Simulation summary

Compound; Symmetry; Case; Method; Remark; Result
In8Se7S; P3m1; neutral sulfur on the selenium site (SSe) (site 7 of 7), 48-atom cell, chemical potentials of the pure elements; r²SCAN+D3(BJ)-ATM; doubtful: it includes the strain energy of another functional's geometry; E_f -0.17 eV
Ca2MnI6; R-3; freestanding sheet, number of layers: 1; r²SCAN+rVV10; -; highest spin moment of any atom 4.656 μB